First-principles data

| Formula | Space group | System | Theory | Remark | Result |
|---|---|---|---|---|---|
| 4H-SiC(0001) passivated with hydrogen except at the sites involved | - | reaction CH3* + H* → CH2* + H2(g) (elimination from an adsorbed fragment; the group's H leaves with the other site's H, and its C atom bonds to that site) at two neighbouring top atoms (Si-CH3 and Si-H), periodic cell with a 0.98 nm² cross section | r2SCAN+rVV10 | not checked against measurements | reaction energy to the separated products 2.71 eV; reaction energy (to the adsorbed products, before desorption) 2.67 eV; E_des of the gas-phase product 0.04 eV |
| Si₄O₅N₂/Si(001) | - | O atom (bonded to 2 Si at 1.63 to 1.65 Å with an angle of 121°; 5.3 Å from the defect's centre; 1.9 Å into the Si from the interface) at interstitial H (charge -1; 0.7 Å into the Si from the interface) in a stack | PBEsol ΔSCF on HSE06 geometries | atoms' shifts narrowly missed their lab check; one small model of the interface | defect-induced shift in the O 1s binding energy of the same atom -0.19 eV; initial-state contribution to the O 1s core-level shift relative to the same atom without the defect -0.19 eV; ΔEB^final(O 1s), screening term only, vs. the same atom without the defect 0.00 eV |
| InGaZnO₄ (amorphous, quench rate = 3 K/ps) | - | O atom (bonded to 2 In and 2 Ga at 1.94 to 2.31 Å), defect-free quenched configuration #1 | HSE06 on r2SCAN geometries | such values missed their lab check; a learned potential made the glass | nuclear quadrupole coupling constant C_Q of ¹⁷O 4.42 MHz |
| fluorinated bixbyite Y2O3(111), with 3.1 F per nm² | - | reaction Y* + 3 F* + 2 Al(CH3)3(g) → Y vacancy + YF(CH3)2(g) + 2 AlF(CH3)2(g) at a top Y atom (originally bonded to 3 O and 3 F), 1.94 nm² cell | HSE06-D3(BJ)//r2SCAN+rVV10 | r2SCAN+rVV10 missed its lab check on which materials etch | overall energy of reaction per atom etched 9.74 eV |
| [Sn(NH₃)₂(H₂O)₂]²⁺ + NH₃ = [Sn(NH₃)₃(H₂O)₂]²⁺ (aqueous) | - | - | ωB97M-V/SMD//B3LYP-D4 with 12 explicit outer waters plus a DLPNO-CCSD(T) correction found without them | the same calculation in ωB97M-V/SMD missed its lab check; the method's mean absolute error on like measurements is 2.3 log units | base-10 logarithm of the binding constant K at 25 °C 1.9 |
| NI₃ → NI₂ + I (gas phase) | - | - | CCSD(T)//ωB97X-D3(BJ) | not checked against measurements | BDE(0 K) 0.97 eV |
| 2H-WS₂ | #194 | Cl replacing S neighboring a missing S atom, 2H polytype, at the measured lattice, charge -1, atom: S with 3 W at 2.40 to 2.46 Å and 1 Cl at 3.10 Å, 3.1 Å from the defect | PBEsol ΔSCF on r2SCAN geometries | such values missed their lab check, which had only other elements | S 2p core-level shift relative to the perfect crystal -0.60 eV |
| gas-phase reaction RuO2 → RuO + O | - | - | a collision-limit estimate on r2SCAN-D4//PBE0-D3(BJ) | not checked against measurements; spin-orbit coupling is treated only roughly | common logarithm of an upper bound on the high-pressure-limit rate constant in s⁻¹ at 200 °C -40.1; common logarithm of an upper bound on the high-pressure-limit rate constant in s⁻¹ at 300 °C -30.1; common logarithm of an upper bound on the high-pressure-limit rate constant in s⁻¹ at 400 °C -23.1 |
| N_O defect in amorphous In₂O₃ | - | site: O, original bonds: O–In 2.02 Å, O–In 2.10 Å, O–In 2.16 Å | hybrid DFT (HSE06) | a learned potential made the glass; not checked against measurements, and a related check on crystals missed; one site in one model | transition level (+1/-1) above Ev 1.95 eV |
| gas-phase ion-pair formation e⁻ + Ru(CO)4(thf) → Ru(CO)3(thf)⁻ + CO⁺ + e⁻ | - | thf: tetrahydrofuran | ωB97M-V//ωB97X-D3(BJ) | not checked against measurements | thermodynamic energy threshold E_thr at 0 K 14.62 eV |
| Al(C₂H₅)F(ads) → Al(C₂H₅)(ads) + F(ads) on Al-terminated Al₃Ti(110) | - | - | RPBE//rev-vdW-DF2 | - | intrinsic activation energy of the surface step, from the adsorbed reactant 0.48 eV |
| SiIOC(CH3)(CHC(CH3)(O)) adsorbed on Ru/Si-terminated CsCl-type RuSi(110) | - | - | RPBE//rev-vdW-DF2 | the same calculation in rev-vdW-DF2 missed its lab check | E_form relative to CH₄, H₂O, SiH₄, HI and H₂ gases 5.39 eV |
| S substituting for Ru at the Σ7 (321)[-111] symmetric tilt grain boundary in CsCl-type RuAl | - | 3.0 solute atoms per nm² | DFT (r2SCAN) | - | smallest distance between an sulfur atom and any ruthenium atom 2.34 Å; smallest distance between an sulfur atom and any aluminum atom 2.46 Å; Bader partial charge on the S solute -1.25 e; expansion normal to the boundary relative to the clean boundary 0.28 Å |
| OH adsorbed on Si0.5Ge0.5(100), with OH on each dimer's Si and H on its Ge, on alternate sides of the row | - | non-dissociative adsorption, θ = 0.82 nm⁻² | RPBE-D3//r2SCAN+rVV10 | not checked against measurements; one random arrangement of the alloy; a bond of the surface opens | ΔE_ads (negative means binding) -2.96 eV |
| Mg/Nb co-doped zinc-blende GaN (33.3% Mg and 16.7% Nb, as fractions of cation sites) | - | fully relaxed, single Ga₂₄Mg₁₆Nb₈N₄₈ SQS | HSE06 on r2SCAN+rVV10 geometries | this method missed its lab check | calculated bandgap (counting any defect levels) 1.59 eV |
| aqueous conversion of [Ce(HSO4)(H2O)7]²⁺ (square antiprismatic, doublet, ligand bound by 1 sulfuryl O, protonated at sulfuryl O) to [Ce(HSO4)(H2O)8]²⁺ (tricapped trigonal prismatic, doublet, ligand bound by 1 sulfuryl O, protonated at sulfuryl O) | - | balanced by liquid water; ligand, in any protonation state: sulfate | r2SCAN-D4/SMD//B3LYP-D4 with no outer waters | not checked against measurements; Ce's f orbital was held fixed, which can move it by several kJ/mol | Gibbs energy change under standard-state conditions at 25 °C -1.1 kJ mol⁻¹ |
| rutile TiO2 with 1 Ba for Ti and 1 O vacancy in 8 formula units | - | lowest arrangement found, stress-free, space group Cm, the ideal rutile cell's axes a ≤ b | DFT-PBEsol | the same calculation in r2SCAN+rVV10 missed its lab check; the rutile cell is partly reconstructed; undoped rutile TiO2 comes out much too soft | polar soft-mode frequency ωSM along a 232 cm^-1; wavenumber of the soft transverse optical phonon polarised along b 232 cm^-1; soft-mode frequency (E ∥ c) 206 cm^-1; a-axis soft-mode contribution normalized to the a-axis ionic dielectric constant 0.17; fractional soft-mode contribution to ε_ion along b 0.17; ratio of the soft-mode dielectric strength to the ionic permittivity along c 0.21 |
| amorphous WO₃ surface bearing 4.1 OH groups per square nanometer, a model of the native oxide on W metal | - | acetylacetone (enol) adsorbed, at a gas pressure of 10 Pa, in a 1.46 nm² simulation cell | transition-state theory on ωB97M-V//r2SCAN+rVV10 | not checked against measurements; one patch of a glass that a learned potential made | log10 of the equilibrium fractional coverage by the intact molecule at 250 °C, ignoring reactions -5.1 |
| polar o-Hf₀.₅Zr₀.₅O₂ (Pca2_1) with a cation sublattice that is 6.25% W and 3.12% vacant, the vacancies compensating the W | - | fully relaxed, single Zr₁₅Hf₁₄W₂O₆₄ SQS | hybrid DFT (HSE06) | not checked against measurements | calculated bandgap (counting any defect levels) 3.99 eV |
| bare Ru(101̄0) slab | - | (dimethylamino)trimethylsilane adsorbed, lateral cell area: 0.92 nm² | rev-vdW-DF2//r2SCAN+rVV10 | this method missed its lab check on desorption; its electronic state is in doubt; r2SCAN+rVV10's magnetism here may be an artefact | adsorption energy of the intact molecule, negative when bound -1.58 eV |
| dissociation of adsorbed SiHCl₃ into adsorbed SiCl₃ and H on Co/Si-terminated CoSi(100) with 7.7 preadsorbed O atoms per nm² | - | simulation cell of 1.17 nm² in the surface plane | harmonic transition-state theory on rev-vdW-DF2 | this method missed its lab check on clean surfaces' barriers; the surface itself rearranges; the layer rearranges into a lower form than its reference; an adsorbed state may be short-lived; the layer has a lower arrangement that the search missed; counts from the reactant's rearranged layer; the barrier may be too low, as DFT didn't follow the whole path | 300 °C reverse rate constant per site at unit coverages, log10(k/s⁻¹) -0.6 |
| a single Rh adatom at an A step (with a square microfacet), with Mg in every second site of its edge, of Rh(111) | - | - | r2SCAN+rVV10 | the adatom is metastable, as it's lower once it enters or rearranges the surface; the slab's magnetism may be an artefact; the added element's arrangement is assumed | ΔE(terrace → step foot) -1.076 eV |
| Mo3Si | Pm-3n | antisite disorder, long-range order parameter 0.75, where 1 is ordered and 0 random | r2SCAN on PBEsol geometries | - | approximate relative contribution of silicon to the PDOS at EF 2 %; approximate relative contribution of molybdenum to the PDOS at EF 98 % |
| dimerized Si(100) (2×1) with a single H chemisorbed on every dimer atom | - | one impact of a neutral 25 eV He atom, incident along the normal, on a line that passes 1.92 Å from Si 1.2 Å below the top and 0.14 Å from Si 2.5 Å below the top, slab at 0 K, at the moment of the greatest force on the projectile | RPBE on r2SCAN geometries | not checked against measurements; the pseudopotentials make the closest collision's repulsion too low; one trajectory, not a mean | relative potential energy (reference: substrate at rest, projectile far from the surface) 22.41 eV |